{"compound": "gas-phase reaction AsMe2(OMe) → AsMe2 + OMe", "method": "PBE0-D3(BJ)", "As-O distance to the leaving ligand in the reactant [Å]": 1.807, "total Wiberg-Mayer bond order to the leaving ligand": 0.79, "relaxed force constant of the bond that breaks [N/m]": 327, "Bader charge on the leaving ligand in the reactant [e]": -0.61, "electronic dissociation energy to unrelaxed fragments [kJ/mol]": 302}
{"compound": "gas-phase reaction As(OH)3 → As(OH)2 + OH", "method": "PBE0-D3(BJ)", "As-O distance to the leaving ligand in the reactant [Å]": 1.794, "total Wiberg-Mayer bond order to the leaving ligand": 0.80, "relaxed force constant of the bond that breaks [N/m]": 340, "Bader charge on the leaving ligand in the reactant [e]": -0.62, "electronic dissociation energy to unrelaxed fragments [kJ/mol]": 388}